Q: What does r²SCAN+U give for triclinic Ni7O10Rh2 (space group No. 2)?
A: The shear modulus G is 90 GPa and the E-modulus is 233 GPa.